At the r2SCAN on HSE06 geometries level, Al_Zr–Va_O in monoclinic ZrO2 (charge 0, spin 1/2, on the O site with 3 Zr at a mean 2.09 Å, about C1 symmetry, nucleus: O with 3 Zr at 2.05 to 2.15 Å, 4.55 Å from the atom with the most spin) shows a CQ(¹⁷O) of 1.79 MHz and a site spin magnetisation (Voronoi-cell integration) of 0.048 electrons.